Simulation summary

* TaSnS4, sheet: DFT-PBE lowest q = 0 optical phonon frequency ν_opt (minus sign if imaginary) -44.54 cm-1
* KCaCO3F (P-6m2), (0001) in-plane biaxial strain of -3.6%, no out-of-plane cell relaxation: DFT-PBEsol lowest q = 0 optical phonon frequency ν_opt (minus sign if imaginary) 126.0 cm-1, relative permittivity εr (electronic contribution, averaged over directions) 2.530, direction-averaged n(0) 1.591, birefringence (ne − no) -0.134
* Cs2IBr (Fm-3m), -1.6% equibiaxial strain in (001): DFT-PBE lowest q = 0 optical phonon frequency ν_opt (minus sign if imaginary) 48.57 cm-1
* ScBP2 (Cm): MACE-MPA-0 (machine-learned potential) lowest q = 0 optical phonon frequency ν_opt (minus sign if imaginary) 85.48 cm-1
* Li6O2ClBr (P4/mmm), (001) in-plane biaxial strain of +2%, no out-of-plane cell relaxation: MACE-MPA-0 (machine-learned potential) lowest q = 0 optical phonon frequency ν_opt (minus sign if imaginary) 81.90 cm-1
* ScInAl2N4 (P3m1), under 4.5 GPa pressure: DFT-PBEsol lowest q = 0 optical phonon frequency ν_opt (minus sign if imaginary) 71.06 cm-1, relative permittivity εr (electronic contribution, averaged over directions) 5.905, direction-averaged n(0) 2.430
* GaAlPAs (Pmm2): DFT-PBEsol lowest q = 0 optical phonon frequency ν_opt (minus sign if imaginary) 60.81 cm-1, relative permittivity εr (electronic contribution, averaged over directions) 10.49, direction-averaged n(0) 3.239
* BaCaTi2O6 (I-42m): DFT (LDA) lowest q = 0 optical phonon frequency ν_opt (minus sign if imaginary) -90.10 cm-1, relative permittivity εr (electronic contribution, averaged over directions) 6.555, direction-averaged n(0) 2.560
* MgAgSb (magnesium silver antimonide) (F-43m), -1.2% equibiaxial strain in (001): MACE-MPA-0 (machine-learned potential) lowest q = 0 optical phonon frequency ν_opt (minus sign if imaginary) 105.5 cm-1
* In3AlP4 (R3m), -1% equibiaxial strain in (0001): DFT-PBEsol lowest q = 0 optical phonon frequency ν_opt (minus sign if imaginary) 43.22 cm-1
* PbHgSeTe (P63mc): PET-OMAD-S+D3(BJ) (machine-learned potential) lowest q = 0 optical phonon frequency ν_opt (minus sign if imaginary) 10.37 cm-1
* HfPdAl (F-43m): DFT-PBEsol lowest q = 0 optical phonon frequency ν_opt (minus sign if imaginary) 169.2 cm-1